At the r2SCAN+rVV10 level, GaHgCl4 (#2) shows a bulk over shear modulus of 1.80, a longitudinal sound speed of 2.29 km/s, a transverse sound speed of 1.29 km/s, a mean sound speed of 1.44 km/s, a Debye temperature of 144 K and a minimum lattice thermal conductivity of 0.30 W/(m K).

At the r2SCAN+rVV10 level, Y6MoSb2 (P-62m) shows a site moments (Mo) of -0.60 μB.

At the r²SCAN level, NiPd9Sn2 (P4/mmm) shows a sizes of spin moments (with spin-orbit coupling, Ni) of 1.29 μB and a net spin moment (with spin-orbit coupling) of 2.07 μB per formula unit.

According to r²SCAN, Mg5La4 (#139) has a density of 4.11 g/cm³.

At the r²SCAN level, KRbF3 (#74) shows a calculated band gap of 0.96 eV.

At the r2SCAN+rVV10 level, Mg3BiSb (P3m1) shows a field gradient Vzz (Bi) of 13.9 ×10²¹ V/m², a field gradient's asymmetry (Bi) of 0.00, a quadrupole coupling size (Bi) of 142 MHz, a highest NQR line (Bi) of 23.7 MHz, a field gradient Vzz (Sb) of 2.11 ×10²¹ V/m² and a field gradient's asymmetry (Sb) of 0.00.

At the r2SCAN+rVV10 level, AuTeI (P21/c) shows an elastic constant (C11) of 19.3 GPa, an elastic constant (C12) of 11.4 GPa, an elastic constant (C13) of 19.3 GPa, an elastic constant (C22) of 32.4 GPa, an elastic constant (C23) of 23.6 GPa and an elastic constant (C33) of 45.9 GPa.

According to r²SCAN, Ti6FeGe2 (P-62m) has a field gradient Vzz (Fe) of 9.55 ×10²¹ V/m², a field gradient's asymmetry (Fe) of 0.01, a field gradient Vzz (Ge) of 11.9 ×10²¹ V/m², a field gradient's asymmetry (Ge) of 0.00, a quadrupole coupling size (Ge) of 56.2 MHz and a highest NQR line (Ge) of 9.37 MHz.

At the r2SCAN+rVV10 level, C26H24CoN2O12 (#2) shows an energy above hull of 161 meV/atom, a cohesive energy of 5.14 eV/atom and a density of 1.65 g/cm³.

At the r²SCAN level, Sn5Pd3Sr2 (#72) shows a mean Bader basin volume (Sr) of 19.8 Å³, a mean Bader basin volume (Pd) of 24.0 Å³ and a mean Bader basin volume (Sn) of 26.1 Å³.

At the r²SCAN level, RhHf3 (#123) shows a unscreened plasma energy of free electrons of 4.23 eV, a least unscreened plasma energy over polarisations of 3.92 eV, a lowest plasmon of 17.31 eV, a plasmonic quality −ε1/ε2 at 633 nm of 0.05, a sunlight absorbed by an opaque piece of 40 % and a daylight through a 10 nm film of 22 %.

At the r²SCAN level, Mg8Sc (#139) shows a formation energy of -0.01 eV/atom.

According to r²SCAN, La(SH)2Br (P21/m) has an elastic constant (C11) of 40.1 GPa, an elastic constant (C12) of 28.7 GPa, an elastic constant (C13) of 13.8 GPa, an elastic constant (C22) of 61.7 GPa, an elastic constant (C23) of 28.8 GPa and an elastic constant (C33) of 48.0 GPa.

At the r²SCAN level, Ti4NiRh3 (P4/mmm) shows an interband ε2 (3 eV) of 21 and an interband ε2 (5 eV) of 12.

According to r2SCAN+U shifted to the HSE06 gap, MgMnV2O6 (Cm) has a refractive index at long wavelengths of 2.13, an electronic permittivity of 4.52, a refractive index at 589 nm of 2.31, a birefringence at long wavelengths of 0.306, a birefringence at 589 nm of 0.429 and an onset of direct absorption at 1 per μm of 2.50 eV.

At the r2SCAN+U shifted to the HSE06 gap level, V3TiLi3O8 (#12) shows a refractive index at long wavelengths of 2.11, an electronic permittivity of 4.43, a refractive index at 589 nm of 2.21, a birefringence at long wavelengths of 0.361, a birefringence at 589 nm of 0.499 and an onset of direct absorption at 1 per μm of 2.85 eV.

According to r²SCAN, Pd2Mg9Y3 (#71) has a nearest neighbours (Mg–Pd) of 2.77 Å, a nearest neighbours (Mg–Mg) of 2.87 Å, a nearest neighbours (Y–Pd) of 2.94 Å and a nearest neighbours (Y–Mg) of 3.28 Å.

According to r²SCAN, Bi2ZnPd9 (#123) has an interband ε2 (0.5 eV) of 44, an interband ε2 (0.75 eV) of 48, an interband ε2 (1 eV) of 57, an interband ε2 (1.25 eV) of 48, an interband ε2 (1.5 eV) of 47 and an interband ε2 (2 eV) of 36.

According to HSE06, LiHoP4O12 (C2/c) (remark: 4f levels left out) has a calculated least direct gap of 8.12 eV.

According to r2SCAN+rVV10, ThTlRbBr6 (#163) has an electron effective mass of 16.00 m_e.

At the HSE06 + SOC level, Y4C7 (#14) shows an electron mass in the lightest direction of 0.11 m_e, an electron mass in the heaviest direction of 2.0 m_e, an electron density of states mass of 0.42 m_e, an effective density of conduction states at 300 K of 6.8e+18 per cm³, a hole mass of 0.39 m_e and a hole mass in the lightest direction of 0.24 m_e.

According to r2SCAN+rVV10, Bi2MnEu (#139) has an interband ε2 (3 eV) of 13 and an interband ε2 (5 eV) of 8.9.

At the r²SCAN level, AlAg4Mg2Sr (#166) shows a shear modulus of 21.8 GPa, a Young's modulus of 57.3 GPa, a Poisson ratio of 0.31, a density of 5.73 g/cm³, a hydrostatic bulk modulus of 49.4 GPa and a universal anisotropy index of 1.8.

According to r²SCAN, Ta2TlS4 (#44) has a formation energy of -1.15 eV/atom.